{"compound": "Mn at the Σ5 (310)[001] symmetric tilt grain boundary in fcc Ir", "system": "substituting for Ir, 1.07 solute atoms per nm²", "method": "r²SCAN", "minimum Mn-Ir distance [Å]": 2.73, "q_Bader(Mn solute) [e]": 1.07, "grain boundary expansion relative to the clean boundary, measured along the boundary normal [Å]": 0.00, "magnetic moment of the Mn impurity [μB]": 3.95}
{"compound": "2H-MoS2 (P63/mmc) with Zr on 12.5% of the Mo sites (2.3×10²¹ cm⁻³)", "system": "bulk layered crystal, periodic array of neutral dopants, at the undoped r2SCAN+rVV10 lattice, no spin-orbit coupling", "method": "LAK on r2SCAN+rVV10 geometries", "remark": "the same calculation in HSE06 missed its lab check", "theoretical carrier-induced bandgap shift at matched hole density (undoped host, uniform neutralising background) [eV]": 0.013, "optical effective mass m*_opt of the dopant-free host with as many holes and a uniform neutralizing background [m0]": 1.11, "bare plasma energy of the undoped host with the same number of holes in jellium [eV]": 2.39}
{"compound": "alpha-Al2O3", "space_group": "R-3c, #167", "system": "Ga-on-Al substitution complexed with a Hf-on-Al substitution (GaAl–HfAl), charge 0, spin 1/2, about C3 symmetry, nucleus: O with 4 Al at 1.86 to 1.99 Å, 4.95 Å from the atom with the most spin, mean of 3 alike", "method": "HSE", "remark": "this charge is never the stable one", "¹⁷O principal hyperfine coupling constant (smallest in magnitude) [MHz]": -2.89, "intermediate-magnitude principal value of the ¹⁷O hyperfine tensor [MHz]": -2.99, "largest-magnitude principal value of the ¹⁷O hyperfine tensor [MHz]": -4.93, "core-polarization contribution to the ¹⁷O isotropic hyperfine coupling constant [MHz]": 0.40}
{"compound": "a bilayer of GaSe-type In2SSe (S-In-In-Se from the bottom) on GaSe-type In2SSe (Se-In-In-S from the bottom) in AbbA BaaB stacking", "system": "sites lettered from the bottom, anions in capitals", "method": "r2SCAN+rVV10", "remark": "not checked against measurements", "theoretical band gap [eV]": 1.72}
{"compound": "step CH2C(C)CH* → CH2CC* + CH* on the (001) surface of η2-CuAl (b < c < a) with Al/Cu termination", "method": "rev-vdW-DF2", "remark": "not checked against measurements", "reaction energy relative to isolated adsorbed species, without coadsorbate interactions [eV]": -0.13}
{"compound": "GeS2 with an amorphous structure", "system": "one NH3 molecule, at one cell's bottleneck, in a ring of 9 Ge and 9 S atoms, centred 2.21 Å from the nearest atom of the undisturbed glass, closest contact N to Ge 2.17 Å", "method": "PBE0-D3(BJ) on r2SCAN+rVV10 geometries", "remark": "not checked against measurements; a learned potential made the glass; a lower path may be missing; the top is approximate, as no saddle converged", "permeation activation energy EP (maximum along the most favorable pathway through the glass, measured from the free gas) [eV]": -0.14, "energy barrier for diffusion along the easiest path through the glass (highest point minus lowest-energy site) [eV]": 1.17}
{"compound": "(101)-oriented alpha-cristobalite SiO2 with 4.9 Q3 Si-OH surface sites per nm²", "system": "band of the bend of OH bonded to Si (2 modes per cell) at the reacting site before the step O-HfI3* + NH3 → O-HfI2(NH2)* + HI (earlier: HfI4 binds at O-H and loses I as HI), 1.6 nm² supercell", "method": "GGA-PBEsol", "remark": "not checked against measurements; rough, from few k-points", "IR intensity per cell summed over both in-plane directions [km/mol]": 220}
{"compound": "F-terminated Ge(110) (one F per surface Ge atom)", "system": "etch step (*Ge)GeF3 + H2O(g) → *GeH + GeF3(OH)(g) (H2O breaking the last Ge-Ge back bond; once the site has reacted with 2 F2), 1.36 nm² supercell", "method": "rev-vdW-DF2//r2SCAN+rVV10", "remark": "not checked against measurements", "adsorption energy of the pre-reaction complex (negative if exothermic) [eV]": -0.64}
{"compound": "SiCl adsorbed on Si-terminated Mo3Si(110) precovered with 8.9 C per nm²", "system": "1.35 nm² cell", "method": "rev-vdW-DF2", "remark": "this method missed its lab check on clean surfaces; the surface itself rearranges; the layer rearranges into a higher form than its reference, and a lower one may exist; may include a further rebuilding of the surface", "formation energy relative to SiH4(g), HCl(g) and H2(g) [eV]": -0.93}
{"compound": "Si2H6* → 2 SiH3* step on Mo(321) bearing an adlayer of 3.6 N(CH3)2/nm²", "system": "1.11 nm² surface supercell", "method": "harmonic transition-state theory on optB88-vdW//rev-vdW-DF2", "remark": "the same calculation in rev-vdW-DF2 missed its lab check on clean surfaces' barriers; an adsorbed state may be short-lived; only a state on top of the layer, and a chemisorbed one may have been missed; it may split as it lands; the layer rearranges into a higher form than its reference, and a lower one may exist; getting through the layer probably has a higher barrier; only an estimate, as no saddle converged", "log10(k1/s⁻¹), forward step, T = 200 °C": 7.6, "log10(k1/s⁻¹), forward step, T = 300 °C": 8.0, "log10(k1/s⁻¹), forward step, T = 400 °C": 8.3}
{"compound": "Si-substituted Hf0.25Zr0.75O2 (monoclinic, P21/c) with a Si cation fraction of 6.25%", "system": "fully relaxed Zr23Hf7Si2O64 supercell, one special quasi-random structure", "method": "r2SCAN+rVV10", "mean qB(Si) [e]": 3.29, "mean qB(Zr) [e]": 2.68, "mean qB(Hf) [e]": 2.73, "mean qB(O) [e]": -1.36}
{"compound": "the aqueous reaction HCl + Ga(OH)2(NHGaCl2(H2O))(H2O) → Ga(OH)2(NH2)(H2O) + GaCl3(H2O)", "system": "undissociated molecules at 1 mol/L in pure water, no explicit solvent", "method": "ωB97M-V/SMD//B3LYP-D4", "remark": "checked against only a few measurements", "free-energy change ΔG from reactants to products at 25 °C [kJ mol⁻¹]": -59.8, "electronic energy of reaction [kJ mol⁻¹]": -47.8}
{"compound": "polar orthorhombic (Pca21) ZrO2 with Sc on 9.38% of the cation sites and V on 9.38% of the cation sites", "system": "zero stress, one Zr26Sc3V3O64 SQS supercell, best unconstrained minimum-energy path found for switching 32 f.u.", "method": "r²SCAN", "remark": "not checked against measurements", "ferroelectric switching barrier [meV per formula unit]": 5.9}
{"compound": "amorphous indium gallium zinc oxide with an atomic ratio of In:Ga:Zn = 5:1:6", "system": "O atom (bonded to 3 In and 1 Ga; 3.36 Å from the defect) at an O vacancy holding one H (charge +1; as H on metal; the missing O was bonded to 3 In; nearest metals In at 2.1 Å, In at 2.3 Å, In at 2.5 Å, Zn at 3.4 Å and In at 3.5 Å)", "method": "HSE06 on r2SCAN geometries", "remark": "such values missed their lab check; a learned potential made the glass", "¹⁷O quadrupole coupling C_Q (eQV_zz/h) [MHz]": -2.14}
{"compound": "SiH3SiHSiH3 on Cl-precovered (5.7 nm⁻²) Ni-terminated δ-Ni2Si(100), b<a<c", "system": "1.05 nm² surface supercell", "method": "rev-vdW-DF2", "remark": "this method missed its lab check on clean surfaces", "ΔEf [SiH4(g)/H2(g) reference] [eV]": -1.55}
{"compound": "a-InZnO (In:Zn = 1:5)", "system": "O atom (bonded to 4 Zn; 3.65 Å from the defect) at interstitial H (charge +1; as a hydroxyl; nearest metals Zn at 2.3 Å, Zn at 2.4 Å, Zn at 2.6 Å, Zn at 2.7 Å and Zn at 2.8 Å)", "method": "LAK on r2SCAN geometries", "remark": "such values missed their lab check; a learned potential made the glass; includes a lasting rearrangement of the glass; the sign means little, as η is near 1", "¹⁷O quadrupole coupling C_Q (eQV_zz/h) [MHz]": 0.85}
{"compound": "wurtzite AlN", "space_group": "P63mc", "system": "Fe on Al's site, charge -1, spin 2, about Cs symmetry, nucleus: Al with 4 N at 1.84 to 1.91 Å, 3.1 Å from the atom with the most spin, mean of 2 alike", "method": "DD-PBE0 on HSE06 geometries", "quadrupole coupling constant CQ(²⁷Al) [MHz]": -4.39, "integrated spin magnetization in the atom's Voronoi volume [electrons]": 0.009}
{"compound": "amorphous In-Ga oxide (In:Ga = 2:1)", "system": "O atom (bonded to 2 In and 1 Ga; 3.37 Å from the defect) at an O vacancy (charge +2; the missing O was bonded to 2 In and 2 Ga; nearest metals In at 1.8 Å, Ga at 2.1 Å, In at 2.2 Å, Ga at 2.6 Å and Ga at 3.4 Å)", "method": "HSE06 on r2SCAN geometries", "remark": "such values missed their lab check; a learned potential made the glass; includes a lasting rearrangement of the glass", "¹⁷O quadrupole coupling C_Q (eQV_zz/h) [MHz]": -3.62}
{"compound": "amorphous InGaZnO4 with a low mass density of 5.24 g cm⁻³", "system": "H atom (neighbours Zn at 1.64 Å (which has 2 O), Zn at 1.71 Å (3 O); nearest O at 2.79 and 3.03 Å) at an O vacancy holding one H (charge 0; as H on metal; the missing O was bonded to 2 Ga and 1 Zn; nearest metals Zn at 1.6 Å, Ga at 1.9 Å, Ga at 2.7 Å, Zn at 2.8 Å and Zn at 3.6 Å)", "method": "LAK on r2SCAN geometries", "remark": "not checked against measurements; a learned potential made the glass; this form is never the stable one in HSE06", "isotropic part of the ¹H hyperfine tensor [MHz]": 80.6, "¹H hyperfine coupling tensor principal component (smallest in magnitude) [MHz]": 77.0, "second-strongest principal hyperfine coupling to the hydrogen-1 nucleus [MHz]": 78.4, "¹H hyperfine coupling tensor principal component (largest in magnitude) [MHz]": 86.5}
{"compound": "B migration along the hcp Ru (10-12)[1-210] symmetric tilt GB", "method": "GGA-PBEsol", "remark": "the same calculation in r2SCAN missed its lab check", "ΔE_seg (reference: most stable solute site in bulk Ru, negative = segregation favored) [eV]": -1.01}
{"compound": "a-InZnO (In:Zn = 5:1)", "system": "O atom (bonded to 4 In at 2.03 to 2.28 Å), no defects, quench #5", "method": "LAK on r2SCAN geometries", "remark": "such values missed their lab check; a learned potential made the glass", "¹⁷O quadrupole coupling C_Q (eQV_zz/h) [MHz]": -3.21}
{"compound": "monoclinic HfO2", "space_group": "P21/c, #14", "system": "Sr-on-Hf substitution complexed with a Ta-on-Hf substitution (SrHf–TaHf), charge 0, spin 1/2, about C1 symmetry, nucleus: Hf with 7 O at 2.03 to 2.23 Å, 3.09 Å from the atom with the most spin", "method": "DD-PBE0 on HSE06 geometries", "remark": "the isotropic part lacks core polarization", "A_iso(¹⁷⁷Hf) [MHz]": -6.97, "¹⁷⁷Hf anisotropic hyperfine parameter b (A∥ = a + 2b) [MHz]": -0.32}
{"compound": "O dangling bond (backed by one Si) with added F near the interface of SiO2 on Si(001) (model 3)", "system": "in the amorphous SiO2, 5.4 Å away from interface 1", "method": "HSE", "remark": "one site in one model; the site was built around H, so may be tight; a lower structure may be missing; the passivant doesn't stay bonded at the defect; the defect moves or rebonds away from this site; not checked against measurements", "binding energy Eb referenced to an isolated F atom, positive for a bound state, with the defect charge unchanged at -1 [eV]": 2.34, "fluorine binding energy referenced to the free atom for a Fermi level at the silicon valence band edge (positive when bound) [eV]": 2.34, "dissociation energy to release a free F atom with the Fermi level at midgap of Si (positive if bound) [eV]": 2.34, "F binding energy with respect to the isolated atom, Fermi energy at the conduction-band edge of Si (positive if binding is favourable) [eV]": 2.34}
{"compound": "transition state of the gas-phase ligand exchange Cu(P(CH3)3)(acac) + SiH2Cl2 → Cu(P(CH3)3)Cl + SiH2ClOC(CH3)(CHC(CH3)(O))", "system": "singlet path; acac: acetylacetonate", "method": "ωB97X-D3(BJ)", "r_Cu–O (breaking bond) [Å]": 2.02, "Cu-O Mayer bond order (breaking bond)": 0.49, "r_Si–Cl (breaking bond) [Å]": 2.30, "Si-Cl Mayer bond order (breaking bond)": 0.74, "bond-forming Cu···Cl distance [Å]": 2.54, "Mayer bond index for the forming Cu-Cl bond": 0.26}